LDA on r²SCAN geometries run on AsB (#216), 1/2[1-10](111) slip, glide-type plane, not shuffle (remark: not checked against measurements) finished: unstable stacking fault energy γ_usf with in-plane relaxation also allowed = 2448 mJ/m²